First-principles data

| compound | symmetry | method | ΔE_f [eV atom⁻¹] |
|---|---|---|---|
| RbMnSbSe₃ | Cmc2₁ | r²SCAN+rVV10 | -0.82 |